Computed values

formula  symmetry  functional  K0 [GPa]
orthorhombic ammonium trifluorocuprate(II)  Fdd2  r2SCAN+U  58